Relaxed structures from a DFT study of a C dangling bond (backed by three Si) near the interface of SiO2 on the polar faces of 4H-SiC

They can include metastable forms and reference structures, such as a clean host or a free molecule. Learned potentials proposed many of the starting structures, and made any amorphous part.

A reaction's end (C91H9O63Si120, charge +1), relaxed in r2SCAN:
283
Lattice="11.0972 0 0 -0.4268 11.089 0 -0.8096 0.6209 25.9901" pbc="T T T"
C 4.056 4.625 0.519
C 4.928 1.633 0.635
C 3.167 7.621 0.623
C 10.846 0.107 0.748
C 7.956 1.036 0.729
C 6.15 6.854 0.687
C 8.271 9.023 0.688
C 2.314 10.555 0.746
C 1.886 2.373 0.751
C 10.013 3.052 0.759
C 7.029 3.885 0.763
C 0.998 5.293 0.765
C 9.187 6.059 0.806
C 0.183 8.286 0.789
C 5.3 9.812 0.771
Si 3.626 2.883 1.245
Si 2.787 5.863 1.203
Si 6.591 2.169 1.343
Si 5.742 5.125 1.3
Si 7.847 7.321 1.339
Si 4.879 8.085 1.331
Si 1.893 8.819 1.343
Si 7.029 10.316 1.267
Si 1.455 0.649 1.376
Si 0.601 3.548 1.389
Si 8.732 4.309 1.383
Si -0.233 6.596 1.43
Si 9.977 9.497 1.371
Si 4.031 11.039 1.355
Si 9.629 1.356 1.487
C 2.752 5.84 3.129
C 6.593 2.147 3.226
C 3.619 2.892 3.161
C 8.735 4.352 3.249
C 5.729 5.107 3.191
C 7.876 7.312 3.218
C 4.878 8.068 3.209
C 1.905 8.802 3.225
C 9.999 9.517 3.248
C 7.033 10.308 3.182
C 4.033 11.032 3.231
C 1.467 0.663 3.251
C 9.601 1.386 3.317
C 0.618 3.607 3.251
C -0.217 6.565 3.274
Si 5.31 3.381 3.845
Si 2.342 4.118 3.826
Si 4.456 6.34 3.83
Si 6.593 8.568 3.834
Si 6.17 0.425 3.859
Si 3.184 1.171 3.858
Si 0.208 1.888 3.919
Si 8.296 2.628 3.887
Si 10.442 4.84 3.89
Si 7.439 5.591 3.853
Si 1.497 7.073 3.855
Si 9.58 7.802 3.883
Si 3.607 9.305 3.865
Si 0.617 10.022 3.88
Si 8.725 10.747 3.895
C 6.17 0.414 5.748
C 5.313 3.377 5.74
C 2.342 4.122 5.73
C 7.443 5.593 5.739
C 4.454 6.34 5.726
C 1.493 7.071 5.743
C 6.591 8.562 5.729
C 3.183 1.169 5.755
C 0.201 1.895 5.788
C 8.297 2.629 5.763
C 10.443 4.847 5.762
C 9.585 7.803 5.761
C 3.608 9.301 5.755
C 0.621 10.027 5.769
C 8.725 10.753 5.771
Si 1.481 0.666 6.406
Si 9.578 1.393 6.388
Si 6.586 2.135 6.38
Si 3.613 2.889 6.39
Si 0.639 3.626 6.384
Si 8.727 4.358 6.375
Si 5.731 5.108 6.365
Si 2.763 5.842 6.386
Si -0.217 6.576 6.375
Si 7.865 7.324 6.365
Si 4.886 8.065 6.374
Si 1.908 8.797 6.393
Si 10.01 9.529 6.4
Si 7.016 10.275 6.396
Si 4.037 11.023 6.393
C 8.731 4.357 8.248
C 5.727 5.111 8.244
C -0.213 6.581 8.246
C 7.863 7.332 8.237
C 1.479 0.67 8.291
C 9.577 1.392 8.257
C 6.582 2.127 8.259
C 3.613 2.886 8.285
C 0.644 3.628 8.258
C 2.759 5.842 8.28
C 4.887 8.064 8.265
C 1.907 8.797 8.279
C 10.011 9.535 8.28
C 7.015 10.279 8.285
C 4.035 11.021 8.286
Si 6.993 3.858 8.844
Si 9.162 6.114 8.834
Si 7.874 0.918 8.921
Si 4.883 1.652 8.944
Si 1.91 2.401 8.93
Si 10.039 3.107 8.857
Si 4.034 4.609 8.924
Si 1.053 5.347 8.917
Si 6.165 6.831 8.895
Si 3.189 7.566 8.923
Si 0.198 8.301 8.907
Si 8.297 9.046 8.909
Si 5.309 9.784 8.927
Si 2.332 10.523 8.921
Si -0.664 11.266 8.913
C 10.051 3.097 10.717
C 6.985 3.85 10.693
C 9.162 6.121 10.681
C 7.878 0.924 10.829
C 1.907 2.411 10.835
C 4.038 4.611 10.829
C 1.051 5.345 10.826
C 6.166 6.831 10.79
C 3.192 7.568 10.827
C 0.193 8.297 10.796
C 8.296 9.046 10.802
C 5.309 9.785 10.829
C 2.326 10.525 10.807
C -0.668 11.275 10.803
C 4.88 1.652 10.871
Si 8.732 4.356 11.115
Si 1.472 0.676 11.419
Si 5.771 5.094 11.401
Si -0.258 6.563 11.409
Si 7.882 7.301 11.401
Si 1.896 8.8 11.429
Si 10.013 9.544 11.407
Si 7.02 10.28 11.449
Si 9.586 1.427 11.461
Si 6.606 2.165 11.46
Si 3.6 2.903 11.509
Si 0.604 3.624 11.467
Si 2.764 5.845 11.467
Si 4.902 8.061 11.473
Si 4.021 10.999 11.486
C 8.738 4.341 12.838
C 1.476 0.68 13.275
C 5.814 5.082 13.282
C -0.286 6.537 13.312
C 7.9 7.274 13.298
C 1.877 8.798 13.304
C 10.016 9.561 13.277
C 7.02 10.281 13.338
C 9.584 1.455 13.438
C 6.619 2.177 13.393
C 0.565 3.629 13.422
C 2.781 5.86 13.375
C 4.918 8.056 13.417
C 4.019 10.982 13.406
C 3.582 2.923 13.472
Si 7.635 5.441 13.813
Si 8.355 2.881 13.895
Si 10.194 4.796 13.867
Si 4.553 6.3 13.937
Si 1.419 7.075 13.912
Si 9.595 7.818 13.865
Si 0.617 10.047 13.899
Si 8.729 10.782 13.941
Si 6.167 0.428 13.973
Si 3.164 1.149 13.97
Si 0.224 1.877 14.003
Si 5.347 3.413 13.974
Si 6.661 8.53 13.978
Si 3.556 9.218 14.042
Si 2.245 4.197 14.061
C 8.718 4.409 15.163
H 1.259 7.15 15.359
O 9.537 7.955 15.497
O 0.673 10.217 15.547
O 6.049 0.428 15.59
O 2.962 1.033 15.603
O 5.512 3.622 15.608
O 4.788 6.162 15.569
O 6.987 8.573 15.613
O 8.734 10.531 15.575
O 0.428 1.664 15.666
O 1.992 4.478 15.684
O 3.328 8.943 15.661
Si 8.486 9.02 16.143
Si 1.535 0.553 16.227
H 8.697 4.45 16.249
Si 5.186 4.911 16.533
Si 6.216 0.753 17.147
H 10.402 1.743 17.105
Si 2.404 5.133 17.118
O 2.443 6.749 17.115
Si 3.08 8.246 17.119
O 7.449 1.785 17.305
O 3.884 4.564 17.43
O 4.886 1.476 17.75
O 6.275 5.28 17.666
O 8.752 8.98 17.715
O 1.658 0.431 17.831
O 4.542 8.178 17.795
O 6.066 10.417 17.886
O 10.017 1.54 17.971
O 2.093 9.11 18.072
Si 8.598 2.157 18.377
O 1.52 4.596 18.373
O 8.714 3.78 18.52
Si 5.573 9.07 18.645
O 8.948 6.493 18.692
Si 8.388 7.999 18.939
Si 1.481 10.336 18.933
O 6.779 8.075 19.06
Si 4.566 2.219 19.156
O 3 2.595 19.312
Si 5.877 5.048 19.26
O 5.487 3.493 19.444
Si 8.69 5.09 19.47
O 0.059 10.033 19.635
Si 1.896 3.698 19.678
H 4.827 5.945 19.732
O 8.139 1.459 19.77
O 4.843 9.542 19.997
O 7.225 5.248 20.142
O 0.534 3.007 20.227
O 2.497 10.676 20.173
O 4.983 1.155 20.292
O 9.055 8.588 20.282
O 9.793 4.886 20.636
Si 4.051 10.763 20.669
Si 10.085 9.716 20.793
O 2.451 4.624 20.941
Si 8.648 1.173 21.266
Si -0.545 3.611 21.282
O 9.245 11 21.305
O 9.495 2.489 21.724
O 1.096 6.714 21.759
O -0.216 9.058 22.06
O 7.34 0.932 22.213
Si 1.628 5.238 22.185
O 4.494 10.675 22.23
O 0.353 4.254 22.511
Si 0.218 7.678 22.719
Si 5.608 11.522 23.058
O 9.989 6.799 23.154
O 2.356 5.466 23.654
O 5.225 1.578 23.838
O 8.821 4.445 24.068
O 1.122 7.897 24.06
O 4.066 3.701 24.197
O 9.765 2.031 24.304
O 5.023 5.992 24.285
O 3.923 8.189 24.257
O 6.679 8.22 24.284
O 2.361 10.107 24.315
O 8.698 10.371 24.321
O 6.142 10.633 24.29
O -0.01 11.233 24.32
O 2.614 1.578 24.357
Si 9.509 5.881 24.361
Si 3.651 5.162 24.639
Si 4.066 2.203 24.74
H 0.78 5.622 24.71
Si 5.302 7.51 24.811
Si 2.434 8.565 24.767
Si 7.304 9.666 24.826
Si 1.488 11.317 24.894
Si 9.624 11.619 24.874
Si 8.787 3.1 25.036
O -0.06 5.661 25.229
O 7.439 2.131 25.314
O 8.613 6.762 25.346
H 1.003 2.98 25.645
H 6.245 4.493 25.658
H -0.647 8.871 25.684
H 4.461 10.444 25.668

A reaction's end (C91H9O63Si120, charge +1), relaxed in r2SCAN:
283
Lattice="11.0972 0 0 -0.4268 11.089 0 -0.8096 0.6209 25.9901" pbc="T T T"
C 4.072 4.655 0.486
C 4.933 1.639 0.632
C 1.943 2.422 0.608
C 3.165 7.63 0.612
C 10.833 0.11 0.737
C 7.952 1.036 0.715
C 0.973 5.279 0.718
C 6.16 6.869 0.68
C 8.271 9.028 0.68
C 2.303 10.582 0.74
C 10.003 3.037 0.769
C 7.031 3.889 0.757
C 9.186 6.065 0.795
C 0.182 8.286 0.782
C 5.293 9.82 0.762
Si 3.687 2.938 1.223
Si 2.76 5.861 1.167
Si 6.599 2.176 1.336
Si 5.748 5.143 1.282
Si 7.853 7.323 1.335
Si 4.876 8.088 1.318
Si 1.891 8.819 1.333
Si 7.025 10.317 1.255
Si 1.406 0.619 1.377
Si 0.524 3.605 1.417
Si 8.725 4.324 1.378
Si -0.23 6.586 1.423
Si 9.972 9.488 1.362
Si 4.032 11.048 1.353
Si 9.612 1.354 1.486
C 3.618 2.905 3.135
C 2.75 5.846 3.111
C 1.463 0.684 3.23
C 6.593 2.152 3.218
C 0.624 3.594 3.25
C 8.735 4.356 3.245
C 5.73 5.115 3.178
C 7.876 7.32 3.215
C 4.876 8.074 3.199
C 1.903 8.809 3.215
C 9.997 9.521 3.239
C 7.03 10.312 3.172
C 4.031 11.039 3.224
C 9.596 1.385 3.315
C -0.219 6.57 3.271
Si 3.188 1.183 3.842
Si 5.314 3.392 3.832
Si 2.349 4.133 3.814
Si 7.437 5.598 3.846
Si 4.451 6.345 3.815
Si 1.497 7.075 3.844
Si 6.59 8.571 3.826
Si 6.17 0.429 3.851
Si 0.196 1.887 3.921
Si 8.294 2.633 3.883
Si 10.437 4.851 3.885
Si 9.579 7.804 3.879
Si 3.607 9.308 3.856
Si 0.614 10.023 3.867
Si 8.719 10.747 3.89
C 6.168 0.418 5.739
C 3.181 1.176 5.739
C 5.311 3.382 5.727
C 2.342 4.127 5.717
C 7.442 5.597 5.732
C 4.453 6.345 5.714
C 1.493 7.076 5.733
C 6.59 8.566 5.721
C 3.607 9.306 5.745
C 0.198 1.897 5.783
C 8.295 2.632 5.757
C 10.444 4.848 5.754
C 9.585 7.808 5.755
C 0.621 10.035 5.755
C 8.722 10.755 5.765
Si 1.481 0.671 6.398
Si 9.574 1.395 6.384
Si 6.584 2.139 6.372
Si 3.612 2.895 6.38
Si 0.64 3.63 6.377
Si 8.726 4.362 6.368
Si 5.729 5.113 6.355
Si 2.763 5.847 6.376
Si -0.216 6.581 6.367
Si 7.864 7.329 6.358
Si 4.884 8.069 6.365
Si 1.908 8.801 6.383
Si 10.009 9.533 6.392
Si 7.013 10.278 6.39
Si 4.036 11.028 6.382
C 9.576 1.395 8.249
C 6.58 2.131 8.25
C 0.644 3.631 8.249
C 8.731 4.361 8.239
C 5.726 5.115 8.233
C -0.213 6.584 8.237
C 7.862 7.336 8.229
C 1.479 0.674 8.281
C 3.613 2.889 8.273
C 2.759 5.845 8.269
C 4.886 8.067 8.255
C 1.906 8.801 8.268
C 10.011 9.539 8.271
C 7.013 10.283 8.277
C 4.033 11.025 8.274
Si 10.038 3.11 8.849
Si 6.992 3.862 8.835
Si 9.162 6.118 8.825
Si 7.873 0.921 8.914
Si 4.882 1.656 8.936
Si 1.91 2.405 8.922
Si 4.033 4.612 8.915
Si 1.052 5.35 8.909
Si 6.164 6.835 8.886
Si 3.188 7.57 8.913
Si 0.197 8.305 8.899
Si 8.296 9.05 8.901
Si 5.308 9.788 8.918
Si 2.331 10.526 8.912
Si -0.665 11.269 8.906
C 10.05 3.099 10.707
C 6.984 3.853 10.683
C 9.161 6.123 10.671
C 7.877 0.926 10.821
C 1.907 2.413 10.824
C 4.037 4.613 10.818
C 1.051 5.347 10.815
C 6.165 6.834 10.781
C 3.192 7.572 10.816
C 0.193 8.299 10.786
C 8.295 9.049 10.793
C 5.308 9.788 10.82
C 2.326 10.528 10.797
C -0.668 11.278 10.794
C 4.879 1.654 10.861
Si 8.731 4.359 11.106
Si 1.472 0.679 11.411
Si 5.77 5.097 11.392
Si -0.258 6.565 11.401
Si 7.881 7.303 11.392
Si 1.896 8.803 11.421
Si 10.013 9.547 11.399
Si 7.019 10.283 11.442
Si 9.586 1.43 11.455
Si 6.605 2.168 11.452
Si 3.6 2.905 11.5
Si 0.603 3.626 11.458
Si 2.764 5.848 11.457
Si 4.901 8.064 11.465
Si 4.021 11.002 11.479
C 8.738 4.343 12.829
C 1.476 0.681 13.266
C 5.814 5.084 13.271
C -0.286 6.538 13.301
C 7.899 7.275 13.287
C 1.877 8.8 13.293
C 10.015 9.563 13.267
C 7.02 10.283 13.329
C 9.583 1.456 13.431
C 6.618 2.18 13.383
C 0.564 3.63 13.41
C 2.782 5.862 13.361
C 4.918 8.058 13.407
C 4.018 10.983 13.399
C 3.582 2.924 13.46
Si 7.635 5.442 13.805
Si 8.354 2.883 13.888
Si 10.194 4.797 13.858
Si 4.553 6.302 13.928
Si 1.42 7.077 13.901
Si 9.595 7.819 13.855
Si 0.617 10.049 13.89
Si 8.728 10.782 13.934
Si 6.167 0.431 13.966
Si 3.163 1.151 13.964
Si 0.225 1.878 13.996
Si 5.347 3.415 13.966
Si 2.246 4.198 14.046
Si 6.661 8.531 13.97
Si 3.555 9.219 14.035
C 8.718 4.411 15.155
H 1.259 7.151 15.348
O 9.537 7.954 15.485
O 0.672 10.217 15.537
O 6.052 0.436 15.581
O 2.959 1.032 15.596
O 5.509 3.624 15.598
O 4.789 6.164 15.558
O 6.988 8.571 15.603
O 8.733 10.528 15.567
O 0.429 1.664 15.658
O 1.994 4.48 15.663
O 3.325 8.943 15.652
Si 8.486 9.017 16.138
Si 1.533 0.551 16.225
H 8.698 4.452 16.241
Si 5.185 4.914 16.526
Si 6.221 0.747 17.143
H 10.401 1.745 17.098
Si 2.398 5.131 17.101
O 2.439 6.748 17.099
Si 3.078 8.244 17.112
O 7.445 1.788 17.309
O 3.879 4.567 17.416
O 6.277 5.28 17.654
O 8.758 8.969 17.706
O 4.884 1.45 17.752
O 4.542 8.176 17.782
O 1.225 11.51 17.826
O 6.085 10.404 17.861
O 10.012 1.526 17.957
O 2.09 9.106 18.065
O 1.498 4.576 18.329
Si 8.602 2.157 18.375
O 8.727 3.779 18.51
Si 5.581 9.063 18.627
O 8.957 6.487 18.694
Si 8.392 7.991 18.935
Si 1.478 10.328 18.934
O 6.78 8.063 19.041
Si 4.561 2.215 19.147
O 2.996 2.596 19.285
Si 5.886 5.041 19.251
O 5.493 3.484 19.417
Si 8.704 5.082 19.474
Si 1.884 3.697 19.648
O 0.063 10.022 19.645
H 4.835 5.935 19.727
O 8.15 1.464 19.772
O 4.855 9.552 19.974
O 7.232 5.234 20.132
O 0.531 2.993 20.202
O 2.503 10.669 20.166
O 4.972 1.164 20.3
O 9.045 8.591 20.276
O 9.803 4.873 20.638
Si 4.057 10.761 20.657
Si 10.086 9.701 20.805
O 2.436 4.649 20.876
Si 8.665 1.175 21.266
Si -0.519 3.605 21.285
O 9.249 10.994 21.309
O 9.519 2.481 21.733
O 1.063 6.712 21.74
O -0.236 9.039 22.074
O 7.35 0.937 22.212
Si 1.649 5.255 22.158
O 4.513 10.657 22.216
O 0.404 4.232 22.495
Si 0.199 7.648 22.735
Si 5.618 11.515 23.045
O 9.983 6.79 23.195
O 2.524 5.52 23.504
O 5.207 1.556 23.823
O 1.133 7.917 24.044
O 8.825 4.46 24.092
O 4.093 3.699 24.213
O 9.785 2.041 24.316
O 5.095 5.984 24.294
O 3.934 8.166 24.255
O 6.686 8.238 24.263
O 2.401 10.11 24.321
O 8.703 10.375 24.312
O 6.151 10.649 24.295
O -0.003 11.23 24.317
O 2.599 1.591 24.379
Si 9.598 5.869 24.449
Si 3.686 5.187 24.58
Si 4.077 2.204 24.736
Si 2.442 8.549 24.749
Si 5.327 7.51 24.8
Si 7.309 9.669 24.814
Si 1.497 11.294 24.88
Si 9.624 11.619 24.857
Si 8.788 3.116 25.022
O 7.445 2.135 25.307
O -0.083 5.601 25.284
O 8.584 6.772 25.343
H 1.359 2.434 25.695
H 6.254 4.501 25.652
H -0.647 8.858 25.677
H 4.457 10.451 25.659
H 0.755 3.757 25.807

A reaction's end (C91H9O63Si120, charge +1), relaxed in r2SCAN:
283
Lattice="11.0972 0 0 -0.4268 11.089 0 -0.8096 0.6209 25.9901" pbc="T T T"
C 4.053 4.627 0.492
C 4.918 1.628 0.622
C 3.167 7.612 0.621
C 10.853 0.089 0.746
C 7.966 1.022 0.714
C 1.881 2.374 0.744
C 0.967 5.293 0.715
C 6.154 6.849 0.684
C 8.272 9.012 0.681
C 2.299 10.542 0.735
C 10.016 3.041 0.772
C 7.031 3.876 0.753
C 9.176 6.052 0.803
C 0.175 8.27 0.792
C 5.298 9.804 0.764
Si 3.619 2.895 1.229
Si 2.748 5.838 1.171
Si 6.595 2.163 1.322
Si 5.734 5.116 1.282
Si 7.848 7.304 1.345
Si 4.878 8.072 1.327
Si 1.885 8.79 1.341
Si 7.03 10.307 1.265
Si 1.457 0.662 1.373
Si 0.605 3.573 1.38
Si 8.732 4.306 1.382
Si -0.233 6.566 1.433
Si 9.975 9.472 1.376
Si 4.037 11.036 1.351
Si 9.625 1.362 1.49
C 3.616 2.889 3.15
C 2.747 5.833 3.117
C 1.465 0.656 3.242
C 6.593 2.137 3.21
C 8.732 4.343 3.25
C 5.726 5.099 3.179
C 7.872 7.308 3.223
C 4.875 8.061 3.205
C 1.901 8.794 3.219
C 9.995 9.51 3.246
C 7.031 10.299 3.178
C 4.027 11.025 3.221
C 9.602 1.375 3.317
C 0.617 3.599 3.252
C -0.226 6.56 3.28
Si 3.182 1.17 3.85
Si 5.309 3.375 3.833
Si 2.338 4.116 3.819
Si 7.435 5.582 3.849
Si 4.447 6.329 3.819
Si 1.492 7.059 3.849
Si 6.588 8.559 3.833
Si 6.168 0.418 3.85
Si 0.208 1.887 3.915
Si 8.294 2.622 3.882
Si 10.441 4.832 3.889
Si 9.577 7.791 3.886
Si 3.604 9.295 3.859
Si 0.615 10.015 3.876
Si 8.722 10.74 3.894
C 6.167 0.408 5.74
C 3.181 1.164 5.748
C 5.312 3.371 5.731
C 2.341 4.117 5.726
C 7.44 5.587 5.737
C 4.452 6.334 5.719
C 1.491 7.065 5.74
C 6.588 8.557 5.728
C 3.605 9.296 5.749
C 0.199 1.888 5.785
C 8.295 2.622 5.759
C 10.441 4.84 5.763
C 9.582 7.799 5.763
C 0.619 10.021 5.765
C 8.722 10.746 5.77
Si 1.48 0.661 6.402
Si 9.577 1.387 6.385
Si 6.583 2.129 6.375
Si 3.612 2.885 6.383
Si 0.638 3.621 6.381
Si 8.725 4.353 6.372
Si 5.728 5.102 6.359
Si 2.761 5.836 6.381
Si -0.219 6.57 6.372
Si 7.862 7.319 6.363
Si 4.883 8.059 6.37
Si 1.905 8.79 6.389
Si 10.008 9.524 6.399
Si 7.012 10.27 6.393
Si 4.035 11.018 6.387
C 8.73 4.353 8.246
C 5.726 5.107 8.24
C -0.214 6.578 8.245
C 7.861 7.328 8.236
C 1.478 0.666 8.288
C 9.576 1.387 8.255
C 6.58 2.122 8.255
C 3.613 2.881 8.28
C 0.643 3.623 8.256
C 2.758 5.838 8.277
C 4.885 8.06 8.262
C 1.906 8.793 8.276
C 10.01 9.531 8.28
C 7.013 10.276 8.283
C 4.034 11.016 8.282
Si 6.992 3.854 8.84
Si 9.161 6.11 8.832
Si 7.873 0.914 8.918
Si 4.882 1.648 8.94
Si 1.909 2.397 8.927
Si 10.038 3.103 8.854
Si 4.033 4.604 8.92
Si 1.052 5.343 8.914
Si 6.163 6.827 8.892
Si 3.188 7.562 8.92
Si 0.197 8.297 8.906
Si 8.295 9.042 8.908
Si 5.308 9.78 8.924
Si 2.331 10.519 8.919
Si -0.665 11.262 8.912
C 10.05 3.094 10.714
C 6.984 3.847 10.691
C 9.161 6.119 10.68
C 7.878 0.921 10.828
C 1.907 2.407 10.833
C 4.037 4.607 10.826
C 1.05 5.342 10.823
C 6.166 6.829 10.789
C 3.193 7.567 10.825
C 0.193 8.294 10.796
C 8.295 9.044 10.802
C 5.309 9.783 10.828
C 2.327 10.523 10.807
C -0.668 11.273 10.803
C 4.88 1.649 10.869
Si 8.731 4.354 11.112
Si 1.472 0.674 11.419
Si 5.77 5.091 11.398
Si -0.258 6.561 11.408
Si 7.881 7.299 11.401
Si 1.897 8.798 11.429
Si 10.013 9.542 11.407
Si 9.586 1.425 11.459
Si 6.605 2.163 11.457
Si 3.601 2.899 11.506
Si 0.603 3.62 11.464
Si 2.764 5.843 11.461
Si 4.902 8.059 11.472
Si 7.02 10.278 11.45
Si 4.021 10.997 11.486
C 8.739 4.34 12.836
C 1.476 0.677 13.277
C 5.815 5.081 13.28
C -0.285 6.535 13.312
C 7.9 7.273 13.3
C 1.879 8.797 13.306
C 10.016 9.559 13.278
C 7.02 10.281 13.341
C 9.584 1.454 13.438
C 6.619 2.177 13.391
C 0.566 3.626 13.42
C 2.783 5.859 13.367
C 4.92 8.056 13.418
C 4.02 10.981 13.41
C 3.583 2.92 13.47
Si 7.636 5.439 13.812
Si 8.355 2.88 13.893
Si 10.195 4.794 13.865
Si 4.553 6.3 13.933
Si 1.422 7.072 13.91
Si 9.596 7.817 13.867
Si 0.618 10.045 13.9
Si 8.73 10.781 13.942
Si 6.168 0.431 13.975
Si 3.163 1.148 13.974
Si 0.225 1.875 14.004
Si 5.348 3.413 13.973
Si 6.663 8.529 13.983
Si 3.558 9.218 14.045
Si 2.248 4.196 14.051
C 8.719 4.407 15.161
H 1.266 7.145 15.358
O 9.54 7.956 15.501
O 0.673 10.212 15.55
O 6.053 0.446 15.594
O 2.958 1.03 15.609
O 5.511 3.626 15.607
O 4.786 6.166 15.565
O 6.993 8.576 15.62
O 8.738 10.534 15.578
O 0.426 1.661 15.669
O 2.001 4.486 15.67
O 3.334 8.95 15.668
Si 8.493 9.024 16.15
Si 1.53 0.548 16.233
H 8.698 4.449 16.247
Si 5.187 4.917 16.53
H 10.398 1.747 17.102
Si 2.405 5.14 17.104
O 2.454 6.758 17.117
Si 3.094 8.252 17.127
Si 6.213 0.77 17.153
O 7.438 1.81 17.325
O 3.883 4.572 17.428
O 6.279 5.296 17.658
O 8.771 8.993 17.723
O 4.877 1.479 17.759
O 4.557 8.192 17.805
O 1.216 11.51 17.841
O 6.079 10.434 17.886
O 10.01 1.544 17.967
O 2.108 9.114 18.091
O 1.497 4.588 18.329
Si 8.602 2.18 18.381
O 8.729 3.8 18.521
O 8.964 6.514 18.706
Si 5.588 9.089 18.651
Si 1.499 10.34 18.95
Si 8.408 8.017 18.954
O 6.8 8.106 19.079
Si 4.563 2.243 19.158
O 3.001 2.628 19.323
Si 5.885 5.066 19.253
O 5.498 3.509 19.43
Si 8.701 5.107 19.479
Si 1.884 3.733 19.66
H 4.834 5.962 19.726
O 0.1 10.023 19.706
O 8.158 1.487 19.784
O 4.862 9.571 20.002
O 7.231 5.264 20.136
O 0.535 3.023 20.222
O 2.517 10.701 20.182
O 4.991 1.188 20.302
O 9.084 8.599 20.307
O 9.8 4.905 20.644
Si 4.072 10.792 20.673
Si 10.088 9.738 20.829
O 2.415 4.721 20.87
Si 8.664 1.218 21.281
Si -0.518 3.647 21.297
O 9.263 11.036 21.335
O 9.525 2.516 21.748
O 1.019 6.779 21.746
O 7.359 0.97 22.232
Si 1.636 5.319 22.161
O -0.267 9.149 22.2
O 4.514 10.703 22.236
O 0.4 4.287 22.5
Si 0.158 7.672 22.776
Si 5.623 11.552 23.069
O 9.93 6.83 23.2
O 2.516 5.599 23.495
H -0.108 10.444 23.491
O 5.223 1.596 23.853
O 8.852 4.449 24.078
O 1.091 7.937 24.077
O 3.987 3.695 24.172
O -0.023 11.108 24.238
O 2.592 1.551 24.335
O 9.847 2.035 24.316
O 5.074 5.96 24.303
O 3.922 8.15 24.257
O 6.658 8.237 24.254
O 2.368 10.074 24.288
O 8.698 10.367 24.306
O 6.159 10.659 24.296
Si 9.582 5.88 24.461
Si 3.646 5.187 24.59
Si 4.047 2.216 24.736
Si 5.315 7.485 24.809
Si 2.436 8.518 24.771
Si 7.287 9.652 24.825
Si 1.565 11.283 24.921
Si 9.541 11.629 24.911
Si 8.832 3.123 25.036
O 7.518 2.079 25.298
O -0.101 5.671 25.271
O 8.525 6.748 25.342
H 0.99 3.019 25.64
H 6.258 4.496 25.648
H -0.661 8.822 25.689
H 4.468 10.434 25.661
